DFT results

crystal  space group  case  functional  remark  result
A15 AuTa3  -  scandium on the tantalum site, doped with 8.33% scandium  HSE06  -  DOS within ~0.4 eV of E_F 0.760 states/eV per atom
N6NbTiW4  Pmm2  sulfur on the nitrogen site (site 1 of 4), on 1 of 12 sublattice sites  r²SCAN+SOC  -  DOS within ~0.4 eV of E_F 0.416 states/eV per atom
Ca6PtRh  P-31c  neutral platinum antisite on the rhodium site, 32-atom simulation cell  vdW-DF-cx  -  DOS within ~0.4 eV of E_F 0.526 states/eV per atom
4H-niobium(IV) selenide  P-6m2  tellurium on the selenium site (site 3 of 4), on 1 of 24 sublattice sites  GFN1-xTB (tight binding)  doubtful: it relaxed to a cell whose proportions differ from the given one's by over 8%  DOS within ~0.4 eV of E_F 1.099 states/eV per atom
CoGa2Ti6  P-62m  manganese on the titanium site (14-fold site), doped with 16.7% manganese  HSE06  doubtful: a missing or small moment may come from starting with too little spin, or none  DOS within ~0.4 eV of E_F 0.611 states/eV per atom
Al4C6Hf2Zr  R3m  -  AM05  -  DOS within ~0.4 eV of E_F 0.137 states/eV per atom
AgTiZn6  P4/mmm  zirconium on the titanium site, on 1 of 4 sublattice sites  LDA  -  DOS within ~0.4 eV of E_F 0.357 states/eV per atom
Ba2Bi5Ga  I4mm  neutral gallium vacancy, 32-atom simulation cell  HSE06  -  DOS within ~0.4 eV of E_F 0.457 states/eV per atom
HfVAl2  P4/mmm  neutral V vacancy, 32-atom cell  r2SCAN  -  DOS within ~0.4 eV of E_F 0.665 states/eV per atom
Au7Ca  Fm-3m  neutral calcium antisite on the gold site (next to 12 Au), 32-atom simulation cell  PBEsol  -  DOS within ~0.4 eV of E_F 0.334 states/eV per atom
Mo2NiAl9  P1  neutral N interstitial, 36-atom cell  PBEsol  -  DOS within ~0.4 eV of E_F 0.395 states/eV per atom
CaLaSe2  I4_1/amd  sulfur on the selenium site, on 1 of 16 sublattice sites  optB88-vdW  -  DOS within ~0.4 eV of E_F 0.343 states/eV per atom
CHf2N  R3m  neutral hafnium vacancy (next to 1 C and 3 N), 28-atom simulation cell  r2SCAN  -  DOS within ~0.4 eV of E_F 0.222 states/eV per atom
La3Ag2Al7  R-3m  neutral La vacancy (20-fold site), 48-atom cell  PBEsol  -  DOS within ~0.4 eV of E_F 0.451 states/eV per atom
Ge4Ru3W  R3  -  HSE06  -  DOS within ~0.4 eV of E_F 0.423 states/eV per atom
Zr2MnZn  P4/mmm  neutral Mn vacancy, 32-atom cell  PBEsol  -  DOS within ~0.4 eV of E_F 0.884 states/eV per atom
CNNbTi  P-6m2  neutral niobium vacancy (next to 4 C and 1 N), 36-atom simulation cell  vdW-DF3-opt1  -  DOS within ~0.4 eV of E_F 0.394 states/eV per atom
Co3MoSi5  I-4m2  ruthenium on the cobalt site (next to 8 Si), on 1 of 12 sublattice sites  PBEsol  -  DOS within ~0.4 eV of E_F 0.316 states/eV per atom
ordered SrNi2Ge0.5Si0.5  P-3m1  neutral silicon antisite on the nickel site (next to 3 Ge and 3 Ni), 32-atom simulation cell  PBEsol  -  DOS within ~0.4 eV of E_F 0.578 states/eV per atom
GaNY3  R-3m  silicon on the gallium site, on 1 of 7 sublattice sites  PBEsol  -  DOS within ~0.4 eV of E_F 0.381 states/eV per atom
L12 Rh3Ti  -  -  WC  -  DOS within ~0.4 eV of E_F 0.923 states/eV per atom
Pt7Sc3Si4  P-1  -  r²SCAN-L  -  DOS within ~0.4 eV of E_F 0.452 states/eV per atom
AsNi5Zr  P4/mmm  neutral nickel antisite on the zirconium site, 28-atom simulation cell  HSE06  -  DOS within ~0.4 eV of E_F 0.292 states/eV per atom; spin polarisation of the electronic states near the Fermi level -7.83 %; total magnetic moment per cell 1.586 μB; highest spin moment of any atom 1.375 μB
LaPd6Sc  P4/mmm  neutral scandium vacancy, 32-atom simulation cell  HISS  -  DOS within ~0.4 eV of E_F 0.261 states/eV per atom
Sr4CaAl9  R-3m  neutral O interstitial, 28-atom cell  r2SCAN  -  DOS within ~0.4 eV of E_F 0.378 states/eV per atom
anti-CdI2-type dititanium monoxide  -  phosphorus on the oxygen site, on 1 of 9 sublattice sites  HSE06  -  DOS within ~0.4 eV of E_F 0.257 states/eV per atom
RuSb2Y6  P-62m  neutral yttrium vacancy (11-fold site), 27-atom simulation cell  r2SCAN  -  DOS within ~0.4 eV of E_F 0.858 states/eV per atom
AlAuLu  P31m  -  TM  -  DOS within ~0.4 eV of E_F 0.490 states/eV per atom
PdSi2Y3Zn3  P31m  -  LDA  -  DOS within ~0.4 eV of E_F 0.436 states/eV per atom
CuNb2Sn  P4/mmm  neutral tin vacancy, 32-atom simulation cell  HSE06  -  DOS within ~0.4 eV of E_F 0.426 states/eV per atom
AuMgPdPt  Pmmm  cadmium on the magnesium site, on 1 of 8 sublattice sites  HISS  -  DOS within ~0.4 eV of E_F 0.332 states/eV per atom
NWZr  P4/nmm  phosphorus on the nitrogen site, on 1 of 8 sublattice sites  MS0  -  DOS within ~0.4 eV of E_F 0.802 states/eV per atom